[rev-vdW-DF2] reaction Al(Me-amd)* → Al* + Me-amd* on Al-terminated RuAl(100), Me-amd: N,N'-dimethylacetamidinate (remark: this method missed its lab check): activation energy from the adsorbed reactant = 0.19 eV
[r²SCAN+rVV10//rev-vdW-DF2] dissociation of adsorbed C6H6 into adsorbed cyclo[CCHCHCHCHCH] and adsorbed H on Mo(110) (remark: the same calculation in rev-vdW-DF2 missed its lab check): activation energy from the adsorbed reactant = 0.93 eV, energy of the activated complex relative to the reactant in the gas phase = -1.87 eV
[optB88-vdW//rev-vdW-DF2] Rh(C2H5)Cl2* → RhCl2* + C2H5* on Rh(111) (remark: the same calculation in rev-vdW-DF2 missed its lab check): activation energy from the adsorbed reactant = 0.55 eV
[r²SCAN+rVV10//rev-vdW-DF2] SiClCH3* → CH3* + SiCl* on Si-terminated PtSi(011) (b < a < c) (remark: the same calculation in rev-vdW-DF2 missed its lab check): activation energy from the adsorbed reactant = 1.00 eV
[optB88-vdW//rev-vdW-DF2] C2H5* dissociation into CH3* and CH2* on the Al/Rh-terminated RhAl(110) surface (remark: the same calculation in rev-vdW-DF2 missed its lab check): activation energy from the adsorbed reactant = 1.41 eV
[optB88-vdW//rev-vdW-DF2] H atom transfer from adsorbed AlH2I to the Al-terminated Al3Ti(110) surface, leaving AlHI* (remark: the same calculation in rev-vdW-DF2 missed its lab check): activation energy from the adsorbed reactant = 0.43 eV, energy of the activated complex relative to the reactant in the gas phase = -1.57 eV
[rev-vdW-DF2] dissociation of adsorbed CH3CC into adsorbed CH2CC and H on Ru(10-11) (remark: this method missed its lab check): activation energy from the adsorbed reactant = 0.67 eV
[RPBE//rev-vdW-DF2] CH3NC(CH3)(O)NCH3* → CH3NC(CH3)O* + CH3N* on Ni(111): activation energy from the adsorbed reactant = 0.26 eV
[rev-vdW-DF2] the reaction (Cp)* → cyclo[CCHCHCHCH]* + H* on Si-terminated CoSi2(111) precovered with 16.1 Si per nm², 1.12 nm² cell (remark: this method missed its lab check on clean surfaces' barriers; the barrier may be too high, as the path starts above the reactants' lowest state): activation energy from the adsorbed reactant = 1.54 eV, reverse activation barrier from the separately adsorbed products = 1.18 eV, change in transition-state energy from the clean surface, with both energies relative to the gas = 0.40 eV
[RPBE//rev-vdW-DF2] carbon-depositing step CNH* → NH* + C* on silicon-terminated NbSi2(10-12): activation energy from the adsorbed reactant = 1.37 eV
[rev-vdW-DF2] the reaction Al(EtCp)I* → AlI* + (EtCp)* on Al/Ni-terminated NiAl(110) (remark: this method missed its lab check): activation energy from the adsorbed reactant = 0.56 eV
[optB88-vdW//rev-vdW-DF2] AlH2(CH2CHCH2)(ads) → AlH(CH2CHCH2)(ads) + H(ads) on CoAl(110) with mixed Al/Co termination (remark: the same calculation in rev-vdW-DF2 missed its lab check): activation energy from the adsorbed reactant = 0.02 eV, energy of the activated complex relative to the reactant in the gas phase = -3.43 eV